{"compound": "BaO3", "space_group": "Aea2, #41", "method": "r2SCAN", "shear modulus [GPa]": 18, "Young's modulus E [GPa]": 49}
{"compound": "Co2P5O16", "space_group": "P2/c", "method": "r²SCAN+U", "shear modulus [GPa]": 41, "Young's modulus E [GPa]": 97}
{"compound": "PdBi", "space_group": "P63/mmc, #194", "method": "r2SCAN", "shear modulus [GPa]": 26, "Young's modulus E [GPa]": 72}
{"compound": "SC16 gallium arsenide", "method": "r2SCAN", "shear modulus [GPa]": 52, "Young's modulus E [GPa]": 124, "experimental value": "GaAs (F-43m): shear modulus 48.7 GPa, Young's modulus 116 GPa"}